DFT results

| Crystal | Symmetry | Theory | vib. free energy (50 K) [meV per atom] | vib. free energy (100 K) [meV per atom] | vib. free energy (200 K) [meV per atom] | vib. free energy (298 K) [meV per atom] | vib. free energy (600 K) [meV per atom] | vib. free energy (1000 K) [meV per atom] |
|---|---|---|---|---|---|---|---|---|
| Zn2AlAsO6 | C2/c | r2SCAN meta-GGA | 77 | 76 | 69 | 56 | -19 | -171 |